Calculated properties

We ran harmonic transition-state theory on RPBE//rev-vdW-DF2 on the reaction RhH(PF3)2* + H* → Rh(PF3)2* + H2* on Al/Rh-terminated RhAl(110) (remark: a much lower path may exist; only an estimate, as no saddle converged) and found that its log₁₀(k_1/s⁻¹), forward step, per site with θ = 1 for each adsorbed reactant, T = 200 °C is -5.5, its log₁₀(k_1/s⁻¹), forward step, per site with θ = 1 for each adsorbed reactant, T = 300 °C is -2.4, its log₁₀(k_1/s⁻¹), forward step, per site with θ = 1 for each adsorbed reactant, T = 400 °C is -0.2 and its log10 of the reverse reaction rate per site in s⁻¹ at unit coverages and 300 °C is -0.7.
When the reaction Ru(C6H6)(chd)* + O* → Ru(C6H6)* + cyclo[CH(O)CH2CH2CHCHCH]* on Ru(0001) precovered with 5.0 O per nm² (1.59 nm² cell, chd: 1,3-cyclohexadiene) is calculated with harmonic transition-state theory on RPBE//rev-vdW-DF2 (remark: only an estimate, as no saddle converged; may be too fast, as any rise to the separated fragments isn't counted), the log₁₀(k_1/s⁻¹), forward step, per site with θ = 1 for each adsorbed reactant, T = 200 °C is -33.6, the log₁₀(k_1/s⁻¹), forward step, per site with θ = 1 for each adsorbed reactant, T = 300 °C is -25.4 and the log₁₀(k_1/s⁻¹), forward step, per site with θ = 1 for each adsorbed reactant, T = 400 °C is -19.6.
When H2O* + F* → HF* + OH* on Si-terminated tetragonal WSi2(112) is calculated with harmonic transition-state theory on rev-vdW-DF2 (remark: this method missed its lab check on barriers; the surface itself rearranges), the log₁₀(k_1/s⁻¹), forward step, per site with θ = 1 for each adsorbed reactant, T = 200 °C is 6.3, the log₁₀(k_1/s⁻¹), forward step, per site with θ = 1 for each adsorbed reactant, T = 300 °C is 7.2, the log₁₀(k_1/s⁻¹), forward step, per site with θ = 1 for each adsorbed reactant, T = 400 °C is 7.8 and the log10 of the reverse reaction rate per site in s⁻¹ at unit coverages and 300 °C is 10.9.
When N(CH3)2* + NH3* → HN(CH3)2* + NH2* on Mo(321) is calculated with harmonic transition-state theory on r2SCAN+rVV10//rev-vdW-DF2 (remark: the same calculation in rev-vdW-DF2 missed its lab check on barriers), the log₁₀(k_1/s⁻¹), forward step, per site with θ = 1 for each adsorbed reactant, T = 200 °C is 4.2, the log₁₀(k_1/s⁻¹), forward step, per site with θ = 1 for each adsorbed reactant, T = 300 °C is 5.5, the log₁₀(k_1/s⁻¹), forward step, per site with θ = 1 for each adsorbed reactant, T = 400 °C is 6.4 and the log10 of the reverse reaction rate per site in s⁻¹ at unit coverages and 300 °C is 5.1.
When splitting of chemisorbed CHOH into adsorbed HCO and a hydrogen adatom on Al-terminated Al3Ti(110) is calculated with harmonic transition-state theory on rev-vdW-DF2 (remark: this method missed its lab check on barriers), the log10 k_f(200 °C) in s⁻¹ is 8.6, the log10 k_f(300 °C) in s⁻¹ is 9.3, the log10 k_f(400 °C) in s⁻¹ is 9.8 and the log10 of the reverse reaction rate per site in s⁻¹ at unit coverages and 300 °C is 3.2.
When splitting of chemisorbed CH3CH2CH into adsorbed CH3CH2C and a hydrogen adatom on Al-terminated Al3Ta(110) is calculated with harmonic transition-state theory on rev-vdW-DF2 (remark: this method missed its lab check on barriers), the log10 k_f(200 °C) in s⁻¹ is 5.3, the log10 k_f(300 °C) in s⁻¹ is 6.7, the log10 k_f(400 °C) in s⁻¹ is 7.6 and the log10 of the reverse reaction rate per site in s⁻¹ at unit coverages and 300 °C is 10.5.
When splitting of chemisorbed PF2 into adsorbed PF and a fluorine adatom on Si-terminated CoSi2(111) is calculated with harmonic transition-state theory on optB88-vdW//rev-vdW-DF2 (remark: the same calculation in rev-vdW-DF2 missed its lab check on barriers), the log10 k_f(200 °C) in s⁻¹ is 7.9, the log10 k_f(300 °C) in s⁻¹ is 8.9, the log10 k_f(400 °C) in s⁻¹ is 9.5 and the log10 of the reverse reaction rate per site in s⁻¹ at unit coverages and 300 °C is 1.9.
We ran harmonic transition-state theory on RPBE//rev-vdW-DF2 on the reaction Al(EtCp)Cl2* → AlCl2* + (EtCp)* on Al-terminated RuAl(100) and found that its log10 k_f(200 °C) in s⁻¹ is 4.5, its log10 k_f(300 °C) in s⁻¹ is 6.1, its log10 k_f(400 °C) in s⁻¹ is 7.3, its log10 of the reverse reaction rate per site in s⁻¹ at unit coverages and 300 °C is 5.3 and its log₁₀ of the surface reaction probability per collision from the gas phase at 300 °C is -4.7.
We ran harmonic transition-state theory on r2SCAN+rVV10//rev-vdW-DF2 on the reaction SiCl2N(C(CH3)(NCH(CH3)2))(CH(CH3)2)* → iPr-amd* + SiCl2* on Ni/Si-terminated NiSi(111) (iPr-amd: N,N'-diisopropylacetamidinate) (remark: the same calculation in rev-vdW-DF2 missed its lab check on barriers) and found that its log10 k_f(200 °C) in s⁻¹ is 2.1, its log10 k_f(300 °C) in s⁻¹ is 3.9, its log10 k_f(400 °C) in s⁻¹ is 5.2 and its log10 of the reverse reaction rate per site in s⁻¹ at unit coverages and 300 °C is -3.1.
We ran harmonic transition-state theory on RPBE//rev-vdW-DF2 on the reaction Rh(C2H4)2(Cp)* + O* → Rh(cyclo[CCHCHCHCH])(C2H4)2* + OH* on Rh(211) and found that its log₁₀(k_1/s⁻¹), forward step, per site with θ = 1 for each adsorbed reactant, T = 200 °C is -3.4, its log₁₀(k_1/s⁻¹), forward step, per site with θ = 1 for each adsorbed reactant, T = 300 °C is -0.5, its log₁₀(k_1/s⁻¹), forward step, per site with θ = 1 for each adsorbed reactant, T = 400 °C is 1.5 and its log10 of the reverse reaction rate per site in s⁻¹ at unit coverages and 300 °C is -15.0.
When the reaction Ni(PF3)2* → Ni(PF3)* + PF3* on Si-terminated NiSi2(111) is calculated with harmonic transition-state theory on RPBE//rev-vdW-DF2, the log10 k_f(200 °C) in s⁻¹ is 1.5, the log10 k_f(300 °C) in s⁻¹ is 3.4, the log10 k_f(400 °C) in s⁻¹ is 4.8 and the log10 of the reverse reaction rate per site in s⁻¹ at unit coverages and 300 °C is 1.0.
We ran harmonic transition-state theory on optB88-vdW//rev-vdW-DF2 on the dissociation of adsorbed Ti(C6H6)(NH3) into adsorbed Ti(C6H6)(NH2) and H on the N/Ti-terminated TiN(100) surface (remark: the same calculation in rev-vdW-DF2 missed its lab check on barriers) and found that its log10 k_f(200 °C) in s⁻¹ is 9.4, its log10 k_f(300 °C) in s⁻¹ is 10.0, its log10 k_f(400 °C) in s⁻¹ is 10.3 and its log10 of the reverse reaction rate per site in s⁻¹ at unit coverages and 300 °C is 3.2.
We ran harmonic transition-state theory on optB88-vdW//rev-vdW-DF2 on the reaction cod* + O* → cyclo[CCH2CH2CHCHCH2CH2CH]* + OH* on Ir(111) (cod: 1,5-cyclooctadiene) (remark: the same calculation in rev-vdW-DF2 missed its lab check on barriers) and found that its log₁₀(k_1/s⁻¹), forward step, per site with θ = 1 for each adsorbed reactant, T = 200 °C is 3.7, its log₁₀(k_1/s⁻¹), forward step, per site with θ = 1 for each adsorbed reactant, T = 300 °C is 5.4, its log₁₀(k_1/s⁻¹), forward step, per site with θ = 1 for each adsorbed reactant, T = 400 °C is 6.5 and its log10 of the reverse reaction rate per site in s⁻¹ at unit coverages and 300 °C is 4.3.
We ran harmonic transition-state theory on optB88-vdW//rev-vdW-DF2 on the reaction Ir(CH3NC(CH2)NCH3)(CO)2* → Ir(CO)2* + CH3NC(CH2)NCH3* on Si-terminated IrSi(011) (axes b < a < c) (remark: the same calculation in rev-vdW-DF2 missed its lab check on barriers) and found that its log10 k_f(200 °C) in s⁻¹ is 8.0, its log10 k_f(300 °C) in s⁻¹ is 8.9, its log10 k_f(400 °C) in s⁻¹ is 9.5 and its log10 of the reverse reaction rate per site in s⁻¹ at unit coverages and 300 °C is 4.6.
When W(C2H4)Cl4(a) → WCl4(a) + C2H4(a) on the tungsten (110) surface is calculated with harmonic transition-state theory on optB88-vdW//rev-vdW-DF2 (remark: the same calculation in rev-vdW-DF2 missed its lab check on barriers), the log10 k_f(200 °C) in s⁻¹ is 6.7, the log10 k_f(300 °C) in s⁻¹ is 7.8, the log10 k_f(400 °C) in s⁻¹ is 8.6 and the log10 of the reverse reaction rate per site in s⁻¹ at unit coverages and 300 °C is 3.9.
We ran harmonic transition-state theory on optB88-vdW//rev-vdW-DF2 on the reaction SiBr* → Br* + Si* on Si/Ti-terminated C54-TiSi2(131) (axes a < b < c) (remark: the same calculation in rev-vdW-DF2 missed its lab check on barriers) and found that its log10 k_f(200 °C) in s⁻¹ is 11.4, its log10 k_f(300 °C) in s⁻¹ is 11.7, its log10 k_f(400 °C) in s⁻¹ is 11.9 and its log10 of the reverse reaction rate per site in s⁻¹ at unit coverages and 300 °C is -0.3.
When SiH3N(CH3)2* dissociation to N(CH3)2* and SiH3* on the silicon-terminated hexagonal MoSi2(10-11) surface is calculated with harmonic transition-state theory on rev-vdW-DF2 (remark: this method missed its lab check on barriers), the log10 k_f(200 °C) in s⁻¹ is 7.1, the log10 k_f(300 °C) in s⁻¹ is 7.9, the log10 k_f(400 °C) in s⁻¹ is 8.5, the log10 of the reverse reaction rate per site in s⁻¹ at unit coverages and 300 °C is 0.2 and the log₁₀ of the surface reaction probability per collision from the gas phase at 300 °C is -3.9.
We ran harmonic transition-state theory on rev-vdW-DF2 on the reaction TiCl4* + Al* → TiCl3* + AlCl* on Al-terminated γ-TiAl(110) (remark: this method missed its lab check on barriers; the saddle is only one stage's, and another may be higher; DFT didn't follow the whole path) and found that its log₁₀(k_1/s⁻¹), forward step, per site with θ = 1 for each adsorbed reactant, T = 200 °C is 10.7, its log₁₀(k_1/s⁻¹), forward step, per site with θ = 1 for each adsorbed reactant, T = 300 °C is 11.0, its log₁₀(k_1/s⁻¹), forward step, per site with θ = 1 for each adsorbed reactant, T = 400 °C is 11.2 and its log10 of the reverse reaction rate per site in s⁻¹ at unit coverages and 300 °C is 6.8.
When the dissociation of adsorbed CHNH into adsorbed HCN and H on the Co/Si-terminated CoSi(100) surface is calculated with harmonic transition-state theory on rev-vdW-DF2 (remark: this method missed its lab check on barriers), the log10 k_f(200 °C) in s⁻¹ is -2.3, the log10 k_f(300 °C) in s⁻¹ is 0.4, the log10 k_f(400 °C) in s⁻¹ is 2.2 and the log10 of the reverse reaction rate per site in s⁻¹ at unit coverages and 300 °C is 3.5.
When the elementary step CH2CHCH2O* + O* → CHCHCH2O* + OH* on Co(0001) is calculated with harmonic transition-state theory on RPBE//rev-vdW-DF2, the log₁₀(k_1/s⁻¹), forward step, per site with θ = 1 for each adsorbed reactant, T = 200 °C is 1.3, the log₁₀(k_1/s⁻¹), forward step, per site with θ = 1 for each adsorbed reactant, T = 300 °C is 3.4, the log₁₀(k_1/s⁻¹), forward step, per site with θ = 1 for each adsorbed reactant, T = 400 °C is 4.9 and the log10 of the reverse reaction rate per site in s⁻¹ at unit coverages and 300 °C is 6.3.
We ran harmonic transition-state theory on optB88-vdW//rev-vdW-DF2 on the reaction BN* → B* + N* on Si-terminated NbSi2(10-12) (remark: the same calculation in rev-vdW-DF2 missed its lab check on barriers; the surface itself rearranges) and found that its log10 k_f(200 °C) in s⁻¹ is 3.8, its log10 k_f(300 °C) in s⁻¹ is 5.4, its log10 k_f(400 °C) in s⁻¹ is 6.6 and its log10 of the reverse reaction rate per site in s⁻¹ at unit coverages and 300 °C is 4.0.
When the reaction MoONCl* → MoON* + Cl* on Mo/N-terminated β-Mo2N(001) is calculated with harmonic transition-state theory on r2SCAN+rVV10//rev-vdW-DF2 (remark: the same calculation in rev-vdW-DF2 missed its lab check on barriers), the log10 k_f(200 °C) in s⁻¹ is 6.3, the log10 k_f(300 °C) in s⁻¹ is 7.4, the log10 k_f(400 °C) in s⁻¹ is 8.2 and the log10 of the reverse reaction rate per site in s⁻¹ at unit coverages and 300 °C is 10.5.
When Si(CH3)2(CHCH2)(a) → Si(CH3)2(a) + CH2CH(a) on the copper (111) surface is calculated with harmonic transition-state theory on optB88-vdW//rev-vdW-DF2 (remark: the same calculation in rev-vdW-DF2 missed its lab check on barriers), the log10 k_f(200 °C) in s⁻¹ is 3.3, the log10 k_f(300 °C) in s⁻¹ is 5.1, the log10 k_f(400 °C) in s⁻¹ is 6.3 and the log10 of the reverse reaction rate per site in s⁻¹ at unit coverages and 300 °C is 12.4.
When splitting of chemisorbed CH3Br into adsorbed CH3 and a bromine adatom on Si-terminated Mo3Si(110) is calculated with harmonic transition-state theory on RPBE//rev-vdW-DF2, the log10 k_f(200 °C) in s⁻¹ is 3.0, the log10 k_f(300 °C) in s⁻¹ is 4.8, the log10 k_f(400 °C) in s⁻¹ is 6.0, the log10 of the reverse reaction rate per site in s⁻¹ at unit coverages and 300 °C is -6.4 and the log₁₀ of the surface reaction probability per collision from the gas phase at 300 °C is -10.8.